First-principles data

compound; symmetry; case; functional; remark; VBM depth below vacuum [eV]
ZnSiN2(11-20) slab; R3m, no. 160; 7.6 Å slab; DFT (PBE); -; 5.5
Ga2TeSe; R3m, no. 160; nanosheet, 1 monolayer; PBE+D3; doubtful; 5.4
HgS; -; film, in (110) orientation,, thickness of about 10 Å, with substitution of the outermost S by Se; HSE06@PBE; -; 5.8
NaNO2; Imm2; (110) surface, 5.9 Å film; DFT (PBE); -; 5.7
In3GaSe3S; Pm, no. 6; nanosheet, 1 monolayer; PBEsol+D3(BJ); -; 6.1
t-HfO2(100) slab; -; 7.2 Å slab; revPBE; -; 5.7
BN; Fmm2, no. 42; nanosheet, 4L; HSE06@PBE; -; 6.5
SnGeSSe; P2_1/m, no. 11; nanosheet, 1 monolayer; rev-vdW-DF2; -; 5.0